Calculations on Ru2CoTi3Si3 in Amm2, #38 with r²SCAN (remark: doubtful: the average over energy may be far from the value at the Fermi level itself, and can even change the other way) yield a density of states N(E) averaged over approximately E_F ± 0.4 eV of 0.590 states/eV per atom.
With GGA-PBEsol, we obtain for a neutral Ge-on-Pt antisite (site 3 of 3) in Ca2Pt4NiGe3 in P-4m2 (30-atom cell) a density of states N(E) averaged over approximately E_F ± 0.4 eV of 0.569 states/eV per atom.
With r2SCAN+D4+SOC, we obtain for Cd_Au (site 1 of 3) in Ga3Au4La2Si in C222, #21 (on 1 of 12 sublattice sites) a density of states N(E) averaged over approximately E_F ± 0.4 eV of 0.440 states/eV per atom.
With GGA-PBEsol, we obtain for CrMoAs4 in Cm, #8 a density of states N(E) averaged over approximately E_F ± 0.4 eV of 0.493 states/eV per atom.
With HSE, we obtain for CaRu4Sn6 in I-42m a density of states N(E) averaged over approximately E_F ± 0.4 eV of 0.434 states/eV per atom.
Calculations on Zn_Pd in pyrite-type PdSe2 (on 1 of 8 sublattice sites) with GGA-PBEsol yield a density of states N(E) averaged over approximately E_F ± 0.4 eV of 0.566 states/eV per atom.
Calculations on IrLaCa2Sr in P4/mmm, #123 with OFR2 yield a density of states N(E) averaged over approximately E_F ± 0.4 eV of 0.733 states/eV per atom.
With GFN1-xTB (tight binding), we obtain for neutral V_S (site 1 of 4) in MoWTi2S8 in Imm2, #44 (supercell of 24 atoms) (remark: doubtful: the average over energy may be far from the value at the Fermi level itself, and can even change the other way) a density of states N(E) averaged over approximately E_F ± 0.4 eV of 0.530 states/eV per atom.
Calculations on Cu_Ni in L12 Ni3Si (on 1 of 24 sublattice sites) with r²SCAN yield a density of states N(E) averaged over approximately E_F ± 0.4 eV of 0.520 states/eV per atom.
With r²SCAN, we obtain for WNb4HfC4 in P-1, #2 a density of states N(E) averaged over approximately E_F ± 0.4 eV of 0.398 states/eV per atom.
With HSE03, we obtain for LiYbS2 in R-3m a density of states N(E) averaged over approximately E_F ± 0.4 eV of 0.671 states/eV per atom.
Calculations on C_O (5-fold site) in Ti4O5 in I4/m, #87 (on 1 of 20 sublattice sites) with GFN1-xTB (tight binding) yield a density of states N(E) averaged over approximately E_F ± 0.4 eV of 2.017 states/eV per atom.
With GGA-PBEsol, we obtain for Zr_La in RuLaAsO in P4/nmm, #129 (x_Zr = 12.5%) a density of states N(E) averaged over approximately E_F ± 0.4 eV of 0.261 states/eV per atom.
Calculations on neutral V_Ti in Nb2Ta3TiC3 in P3m1, #156 (supercell of 36 atoms) with HISS yield a density of states N(E) averaged over approximately E_F ± 0.4 eV of 0.275 states/eV per atom.
Calculations on Mg_Co in Co3Si in P63/mmc, #194 (on 1 of 18 sublattice sites) with GGA-PBEsol yield a density of states N(E) averaged over approximately E_F ± 0.4 eV of 1.323 states/eV per atom.
With MS1, we obtain for neutral Ag_Au (13-fold site) in AlAg3Au4 in P4/mmm, #123 (supercell of 32 atoms) a density of states N(E) averaged over approximately E_F ± 0.4 eV of 0.268 states/eV per atom.
Calculations on neutral Al_Cu in Al8CuPtRh2 in C222, #21 (supercell of 48 atoms) with GGA-PBEsol yield a density of states N(E) averaged over approximately E_F ± 0.4 eV of 0.424 states/eV per atom.
Calculations on Ti2Nb4Ni9 in Cm with r2SCAN+rVV10 yield a density of states N(E) averaged over approximately E_F ± 0.4 eV of 0.893 states/eV per atom and a formation energy referenced to the C2/m phases of Ti2Ni3 and Nb2Ni3 of 1.675 meV per atom.
Calculations on Ag3Sc2 in I4/mmm, #139 with r²SCAN yield a density of states N(E) averaged over approximately E_F ± 0.4 eV of 0.632 states/eV per atom.
With r2SCAN+rVV10, we obtain for a neutral Al-on-Cu antisite (next to 4 Al, 6 Cu and 2 Ti) in TiCu2Al in P2/m (36-atom cell) a density of states N(E) averaged over approximately E_F ± 0.4 eV of 0.758 states/eV per atom.
Calculations on Lu substituting for Sr in Sr2Cu3O5 in Cmmm (1 in 8) with HISS yield a density of states N(E) averaged over approximately E_F ± 0.4 eV of 0.198 states/eV per atom.
Calculations on VRh6Al in P4/mmm with GGA-PBEsol yield a density of states N(E) averaged over approximately E_F ± 0.4 eV of 0.831 states/eV per atom.
With optB88-vdW, we obtain for Ta2Se in P4/nmm, #129 a density of states N(E) averaged over approximately E_F ± 0.4 eV of 0.616 states/eV per atom.
With r²SCAN, we obtain for Sn substituting for Mg (next to 2 Ag, 1 Au, 5 La and 4 Mg) in Mg4La2AuAg in Amm2 (1 in 16) a density of states N(E) averaged over approximately E_F ± 0.4 eV of 0.600 states/eV per atom.